First-principles data

crystal  functional  net Bader charge of the adsorbate [e]  ΔΦ upon adsorption (1 adsorbate per 1.03 nm²) [eV]  highest unscaled harmonic adsorbate frequency ω_max [cm-1]
CCH2CHC adsorbed on Ir(111)  rev-vdW-DF2  -0.54  -0.74  3051